Computed values

We ran PET-MAD-S 1.6 (machine-learned potential) on the point defect Pd_i^{0} in Ba8Pd3Cu [No. 166] (24-atom cell, from the pure elements) and found that its energy of formation is -0.9 eV.